DFT results

| Compound | System | Method | Remark | C 1s BE (vs. E_vac of the adsorbate-free surface, one-point calibration to experiment) [eV] |
|---|---|---|---|---|
| dried amorphous SiO2, with strained, exposed Si and 1.4 free OH per nm² | C atom (bonded to 2 H, C and Al; one of 3 alike) of intact adsorbed AlEt3, coverage 0.69 per nm² | HSE06 ΔSCF on r²SCAN+rVV10 geometries | its lab check passed, but had no case like this; one small patch, and a learned potential made the glass; the surface is metastable, as it has a lower form; at best metastable, as a reacted form is lower | 288.25 |